HISS+SOC run on In8P4As3Sb [P3m1] finished: volume = 27.2 Å³/atom
DFT (LDA) run on MnCo2AgN [P4/mmm] (remark: doubtful) finished: formation energy = -0.12 eV/atom
HSEsol run on Gd3AlC [Pm-3m], -1.2% biaxial strain in the (001) plane finished: lowest optical phonon at the zone centre (negative if imaginary) = 59.45 cm⁻¹
DFT-HSE06 run on TiTaSi₄ [F222, #22] finished: density of states within about 0.2 eV of the Fermi level = 0.204 states/eV per atom
DFT-PBEsol run on Mn₅Ge [Cmmm, #65] (remark: doubtful) finished: lattice constant a = 3.719 Å, lattice constant b = 9.720 Å, lattice constant c = 3.692 Å, density = 8.641 g/cm³, mean distance to the nearest neighbour = 2.400 Å
SevenNet-l3i5+D3(BJ) (machine-learned potential) run on ReO3-type CaHfF₆ finished: volume = 19.3 Å³/atom
DFT-r2SCAN run on Ba3Br5Cl [Amm2] finished: electron effective mass = 0.58 m_e
DFT-HSE06 run on Cs₂CN₂ [C2/m, #12] finished: mean distance from the Cs site to its 6 nearest neighbours = 3.234 Å
DFT-r2SCAN run on BaMgIn₂ [Fm-3m, #225] finished: formation energy = -0.33 eV/atom
vdW-DF3-opt1 run on SiSSe [C2/m, #12], -1.5% (001) biaxial strain (remark: doubtful: it relaxed to a cell whose proportions differ from the given one's by over 8%) finished: energy relative to the unstrained cell = 2.876 meV/atom, mean in-plane stress, positive in tension = -1.207 GPa
DFT-PBEsol run on Cs2ScCl5 [P4/mmm] finished: volume = 34.2 Å³/atom
HISS run on 2H-barium nickel trioxide finished: calculated smallest direct gap = 3.812 eV
DFT-PBEsol run on MnGa₄ [Im-3m, #229], pressure: 8 GPa finished: magnetic moment = 0.00 μB/atom
PET-MAD-S 1.6 (machine-learned potential) run on SrMgZn2Ge2 [P-3m1], -1.6% biaxial strain in the (0001) plane finished: volume = 20.4 Å³/atom
N12-SX run on Ti₂AgGa [Fm-3m, #225], same cell size and shape as Sc₂AgGa finished: calculated band gap = 0.00 eV
vdW-DF2 run on L12 Fe₃Ga, +2% (001) biaxial strain (remark: without LO-TO splitting) finished: highest zone-center phonon = 261 cm-1